DFT results

[PET-OMat-S (machine-learned potential)] LaNdH6 (R-3m), -3% uniaxial strain along [11-20]: strain energy = 1.210 meV per atom, stress along the uniaxial loading direction (positive for tension) = -1.663 GPa